Simulation summary

WC gives K₅H₄Br (R-3m, No. 166) a median energy of the optical transitions of 6.665 eV. DFT-r2SCAN gives ZnGaNO (Pca21) a median energy of the optical transitions of 8.178 eV. DFT-r2SCAN predicts that Mg₂HgZnS₄ (Cm, No. 8) (+3% biaxial strain in the (010) plane, other dimensions held) has a median energy of the optical transitions of 6.298 eV, an energy relative to the unstrained cell of 17.29 meV/atom and a mean in-plane stress, positive in tension of 3.937 GPa. r²SCAN+D3(BJ) predicts that AsF₃ (Ama2, No. 40) has a median energy of the optical transitions of 9.928 eV. DFT-PBEsol predicts that Mg3Nb2O8 (C2/m) (-2% uniaxial strain along [100]) has a median energy of the optical transitions of 8.107 eV, an energy relative to the unstrained cell of 2.204 meV/atom and a uniaxial stress, positive in tension of -2.754 GPa. HSE06+BSE predicts that FrRbK₂Cl₄ (P2/m, No. 10) has a median energy of the optical transitions of 8.862 eV. DFT-r2SCAN gives orthorhombic perovskite BiInO₃ (Pna2₁, No. 33) (+0.75% biaxial strain in the (100) plane) a median energy of the optical transitions of 6.440 eV, an energy relative to the unstrained cell of 0.434 meV/atom and a mean in-plane stress, positive in tension of 0.919 GPa. OFR2 predicts that CsCdZn3As3 (Pmm2) has a median energy of the optical transitions of 3.300 eV.